First-principles data

compound & system & functional & remark & hole barrier (interface that the polarization points toward) [eV] \\
\hline
a shorted capacitor of polar (Pca21) ZrO2 (001) between Pd(111) electrodes & 8 cation planes thick, fcc Pd strained to fit the film, abrupt single-domain model, polarization counted from cubic fluorite & PBEsol with a finer k-mesh on r²SCAN+rVV10 geometries & the same calculation in HSE06 missed its lab check; the electrode is strained by up to 5.9% & 1.31 \\